DFT results

Formula & System & Theory & Remark & Internuclear distance of the carbon-hydrogen bond [Å] & Vertical distance above the highest heavy atom of the adsorbate-free surface [Å] \\
\hline
dried non-crystalline SiO₂ with strained, surface-exposed Si and free OH at an areal density of 1.4 nm⁻² & C atom (bonded to 2 H and 2 C; C-C 1.51 to 1.53 Å) of intact adsorbed BuOH, at a coverage of 0.69/nm² & r2SCAN+rVV10 & one small patch, and a learned potential made the glass; the surface is metastable, as it has a lower form & 1.10 & 1.0 \\